Task: estimate the HSE06 result for the Sc_{Ga}–N_{i} center in alpha-gallium(III) nitride (energetically preferred configuration in each charge state) (remark: not checked against measurements).
Answer: lowest principal value of the elastic dipole (positive if it expands the crystal) (charge +1, Fermi level at the valence band top) 11.5 eV, middle principal value of the elastic dipole (positive if it expands the crystal) (charge +1, Fermi level at the valence band top) 22.1 eV and highest principal value of the elastic dipole (positive if it expands the crystal) (charge +1, Fermi level at the valence band top) 31.3 eV